Simulation summary

amorphous Hf2Si2O5N2, one N2 molecule, at one cell's bottleneck, in a ring of 3 Hf, 1 Si, 3 N and 1 O atoms, centred 2.15 Å from the nearest atom of the undisturbed glass, closest contact N to N 2.34 Å, at the transition state
functional: r2SCAN+rVV10
remark: a learned potential made the glass; for the intact gas, which may also react with the glass; the gas is partly an ion, which semilocal DFT favours
sum of the net Bader charges of the molecule's atoms: -0.30 e
molecular bond length: 1.143 Å
maximum atomic displacement of the glass: 0.35 Å
distortion energy of the glass matrix: 0.75 eV

amorphous-phase WO3, one H2 molecule, most stable site in a single supercell, center 2.9 Å from the nearest unperturbed host atom, shortest guest–host distance d(H–O) = 2.67 Å, static
functional: r2SCAN+rVV10
remark: a learned potential made the glass; its cells are open ones, with large voids; a structure isn't fully relaxed
sum of the net Bader charges of the molecule's atoms: 0.01 e
molecular bond length: 0.746 Å
maximum atomic displacement of the glass: 0.06 Å
distortion energy of the glass matrix: 0.00 eV

amorphous SiO2 with one OH group per six Si atoms (Si36O75H6 model), one NH3 molecule, at one cell's bottleneck, in a ring of 11 Si and 11 O atoms, centred 2.21 Å from the nearest atom of the undisturbed glass, closest contact H to O 2.02 Å, at the transition state
functional: r2SCAN+rVV10
remark: the glass is a bond-switching model; a lower path may be missing
sum of the net Bader charges of the molecule's atoms: 0.02 e
longest intramolecular bond length: 1.019 Å
maximum atomic displacement of the glass: 1.28 Å
distortion energy of the glass matrix: 0.52 eV
residual strain energy after gas removal: 0.04 eV

amorphous-phase Nb2O5, one H2O molecule, most stable site in a single supercell, center 2.34 Å from the nearest unperturbed host atom, shortest guest–host distance d(H–O) = 1.72 Å, static
functional: r2SCAN+rVV10
remark: a learned potential made the glass; for the intact gas, which may also react with the glass
sum of the net Bader charges of the molecule's atoms: 0.03 e
longest intramolecular bond length: 0.992 Å
maximum atomic displacement of the glass: 0.30 Å
distortion energy of the glass matrix: 0.44 eV